amorphous InGaZnO4 capped with amorphous Al2O3, added F atom (bonded to 3 Al at 1.92 to 2.08 Å; 1.3 Å into the amorphous Al2O3 from the interface) at W on Ga's site with added F (charge +2; at the interface) in a stack; HSE06 (remark: one small model of the interface; includes a wider rearrangement of the stack; atoms move off their sites); q_IAO(F) in the ground state -0.49 e